crystal  symmetry  case  method  remark  result
Ir6 Rh1 V1  P4/mmm  neutral Ir on the vanadium site, 32 atoms/cell  r²SCAN  -  density of electronic states g(E) within roughly 0.4 eV on either side of the Fermi level 0.915 states/eV per atom
Fe6 P4 Zr1  P-6m2  -  HISS  -  density of electronic states g(E) within roughly 0.4 eV on either side of the Fermi level 0.240 states/eV per atom
V4GeSe8  F-43m  -  LDA  doubtful: the result may owe much to the strain of another method's geometry  density of electronic states g(E) within roughly 0.4 eV on either side of the Fermi level 0.644 states/eV per atom; spin polarization P close to the Fermi level 31.37 %; largest atomic spin magnetic moment 1.881 μB
Cu1 Ga1 Hf1 Pd1  F-43m  Zr incorporated on the Hf sublattice, 1-in-8 replacement  GGA-PBEsol  -  density of electronic states g(E) within roughly 0.4 eV on either side of the Fermi level 0.378 states/eV per atom